DFT results

Crystal & Case & Theory & Remark & Result \\
\hline
CNH adsorbate on Al3Ta(110), Al-terminated & - & RPBE//rev-vdW-DF2 & the same calculation in rev-vdW-DF2 missed its lab check & formation energy (gas-phase references: CH4, NH3, H2) 2.98 eV \\
the aqueous conversion of [Cu(C2H4NO2)(H2O)] (distorted T-shaped, singlet, ligand bound by 1 amine N and 1 carboxyl O) to [Cu(C2H4NO2)(H2O)2] (T-shaped, singlet, ligand bound by 1 amine N) & balanced by liquid water; ligand, in any protonation state: glycinate & ωB97M-V/SMD//B3LYP-D4 with no outer waters & not checked against measurements & standard Gibbs energy difference (products − reactants) at 25 °C 17.0 kJ mol⁻¹ \\
surface reaction Ta(NH2)I4(ads) + H(ads) → Ta(NH2)I3(ads) + HI(ads) on N-terminated ε-TaN(10-11) & - & RPBE//rev-vdW-DF2 & this method puts whole depositions too far uphill & reaction energy at infinite separation of the adsorbed species 1.30 eV \\
gas-phase dissociative ionization e⁻ + CaMe2 → CaMe⁺ + CH3 + 2 e⁻ & - & ωB97M-V//ωB97X-D3(BJ) & not checked against measurements & thermodynamic energy threshold E_thr at 0 K 7.64 eV \\
O vacancy with added 2 F near the interface of orthorhombic Hf0.5Zr0.5O2(100) on amorphous SiO2 & 0.3 Å from interface 1, on the orthorhombic Hf0.5Zr0.5O2 side & HISS & one site in one model; the same calculation in HSE06 missed its lab check & E_t − E_V (+1/0, o-Hf0.5Zr0.5O2) 1.64 eV \\
the gas-phase dissociative electron attachment e⁻ + In(CF3)2 → In(CF3) + CF3⁻ & - & ωB97M-V//ωB97X-D3(BJ) & not checked against measurements & thermodynamic energy threshold E_thr at 0 K -0.91 eV \\
isolated system of one neutral osmium atom and one neutral lead atom & lowest state identified, atoms colliding head-on, vs. initial relative kinetic energy & scalar-relativistic MP2 & not checked against measurements & distance of closest approach at 300 eV 1.044 angstrom \\
aqueous cleavage of the In-O bond of In(OH)2(H2O)-OZn(OH)(H2O)2 (a cluster model of an oxide of In, Ga, Zn or Sn, such as IGZO or ITO) by HF & plus 3 explicit H2O, etchant conc. 1 M, route beginning with attachment of the incoming group to the metal & ωB97M-V/SMD//B3LYP-D4 & this method missed its lab check; includes the metal's uptake of water; the metal may hold too few waters; forms with a further bridge, which can be much lower, were left out & relative Gibbs energy of the post-reaction complex (25 °C, separated reactants as zero) -13.2 kJ mol⁻¹ \\
Al-substituting Cu at the [001] symmetric tilt Σ5 (310) grain boundary in CsCl-type RuAl & 0.84 nm² per solute atom & RPBE & not checked against measurements & free-surface minus interface segregation energy per solute atom (Rice-Wang, negative = embrittling), with the solute at its as-cleaved surface site 0.21 eV \\
single yttrium adatom on suspended monolayer SnS2 (1T polytype) without defects & - & r2SCAN+rVV10 & this method missed its lab check; may not be converged & binding energy at the most stable site, relative to the free atom (positive = bound) 7.77 eV; energy change on moving one Y atom from the bulk to its most stable site -3.43 eV \\
amorphous Al2O3 surface with an OH density of 7.2 nm⁻² & reaction GeH4 → GeH3* + H*, 1.11 nm² supercell, gas pressure 10 Pa & transition-state theory on rev-vdW-DF2//r2SCAN+rVV10 & this method missed its lab check on sticking probabilities; includes a surface proton's move; one patch of a glass that a learned potential made; the slab has a lower form; with estimated vibrations & log10(k/s⁻¹) from the adsorbed state at 250 °C 0.9 \\
*RuOF → *RuF + *O over Ru(0001) & - & optB88-vdW//rev-vdW-DF2 & this method puts whole depositions too far uphill & reaction energy at infinite separation of the adsorbed species -0.78 eV \\
m-zirconium(IV) oxide & Rh_Zr center, overall spin moment 2 μB when the defect charge is +1, 1 μB when it is 0 & HISS & the host also self-traps holes; such values missed their lab check & vertical emission energy for recombination of a valence band hole with the defect in charge state 0 0.32 eV; vertical optical ionization energy, hole to the valence band, initial charge state +1 2.24 eV \\
amorphous SiO2 surface with an OH density of 4.1 nm⁻² & HfCl4 adsorbed on a full inhibitor layer of dichlorodimethylsilane (bound by SiMe2Cl2 + H* → SiC2H6Cl* + HCl; 2.8 per nm²), 1.45 nm² supercell & transition-state theory on r2SCAN+rVV10 & not checked against measurements; one patch of a glass that a learned potential made; the slab has a lower form; with estimated vibrations & log10 of the molecular desorption rate constant in s⁻¹ at 150 °C 12.0 \\
dissociation of CH2C* into CH2* and C* on Mo/N-terminated β-Mo2N(001) & - & harmonic transition-state theory on RPBE//rev-vdW-DF2 & - & log10 k_fwd (s⁻¹) at 200 °C 0.2; log10 k_fwd (s⁻¹) at 300 °C 2.5; log10 k_fwd (s⁻¹) at 400 °C 4.1; log10(k_rev/s⁻¹) at 300 °C, per site at unit coverages 1.4 \\
dissociation of adsorbed O2 into 2 O adatoms on Rh(111) at a Cp coverage of 1.9 nm⁻² & surface cell area 1.57 nm² & rev-vdW-DF2 & this method missed its lab check on clean surfaces' barriers; the clean surface's value is doubtful; the clean surface's cell may differ in width & ΔE_TS relative to the clean surface (gas-phase reference for both) -0.25 eV \\